Formula  Symmetry  System  Functional  Theoretical bandgap [eV]  experiment
MoSSe  -  ultrathin sheet  PBE  1.56  -
Y$_{2}$O$_{3}$  R$\bar{3}$c  at 2 gigapascals  PBE  4.57  Y2O3 (Ia-3) at ambient pressure: band gap 5.6 eV (approximate value)
orthorhombic ZnSiN$_{2}$  -  -  HSE06@PBE  4.66  -
tetragonal HfO$_{2}$  -  [100] axis strained uniaxially by -0.8%  B3LYP  6.61  unstrained HfO2 (phase not stated): band gap 5.78 eV
Sc2GeSiO7  Cm  on the lattice of In2GeSiO7  PBE  4.26  -
FeI2  -  sheet, +2% uniaxial strain along a shortest lattice vector  PBEsol  0.00  -
delafossite AlCuO$_{2}$  R$\bar{3}$m  -  HSEsol  3.47  -
Al$_{3}$InO$_{6}$  R3  (0001)-plane biaxial strain: +1.6%  HSE06@PBE  5.16  -
AlGa$_{2}$YN$_{4}$  Pm  -  HSE03  2.60  -
LiH  Fm$\bar{3}$m  (001)-plane biaxial strain: +2%  RPBE  2.97  -
HfZrSr$_{2}$O$_{6}$  Amm2  relaxed from the Cm phase  HSE06@PBE  5.49  -
WNbS$_{4}$  -  ultrathin sheet, +3% in-plane biaxial strain  PBE  0.00  -
W$_{2}$Se$_{3}$Te  P3m1  -  LDA  0.79  -
InAlSc$_{2}$Y$_{2}$Sb$_{6}$  P2/m  -  LAK  0.00  -
orthorhombic Ag1 As2 Cu1 S2  No. 31  (001) in-plane biaxial strain of +1%  PBE  0.00  -
Mg5Co9P7  P-6  +2% uniaxial strain along [0001]  revPBE  0.00  -